GGA-PBE gives Na2HCl [R-3m] a hole effective mass (harmonic mean over directions) of 2.093 mₑ, a Voigt–Reuss–Hill shear modulus of 12.40 GPa, a VRH-averaged elastic modulus E of 31.27 GPa, an elastic tensor component C11 of 37.85 GPa and an elastic tensor component C12 of 16.26 GPa.